Computed values

formula & method & remark & ideal fracture energy referenced to plain, relaxed crystal surfaces [J/m^2] & perfect-crystal cleavage energy for the planes of the boundary [J/m^2] \\
\hline
the Σ3 (441)/(225)[1-10] asymmetric tilt grain boundary in fcc Ag & r²SCAN & not checked against measurements & 1.90 & 2.11 \\